First-principles data

r2SCAN+rVV10 + harmonic transition-state theory predicts that a regular Al-Sn bond near the interface of amorphous Al2O3 on SnO(001) (0.7 Å into the SnO from interface 1, total charge 0, reaction: Al-Sn + HCl → Al-Cl + H-Sn) (remark: one path at one site in one model; only H's modes are counted; no tunnelling; not checked against measurements) has a kH/kD for the forward reaction at 125 °C of 2.1, a kH/kD for the forward reaction at 400 °C of 1.7, a ratio of reverse rate constants for H and D, kr(H)/kr(D), at 125 °C of 2.2 and a ratio of reverse rate constants for H and D, kr(H)/kr(D), at 400 °C of 1.7.

r2SCAN + harmonic transition-state theory predicts that a •C≡Si_3 centre near the polar-face 4H-SiC/SiO₂ interface (0.8 Å into the 4H-SiC from interface 2, the C face, (000-1), of 4H-SiC against SiO2, total charge 0, reaction: C-H + HF → C-F + H2) (remark: one path at one site in one model; an end point may not be fully relaxed; only H's modes are counted; no tunnelling; not checked against measurements) has a kH/kD for the forward reaction at 125 °C of 3.8, a kH/kD for the forward reaction at 400 °C of 2.1 and a ratio of reverse rate constants for H and D, kr(H)/kr(D), at 400 °C of 1.3.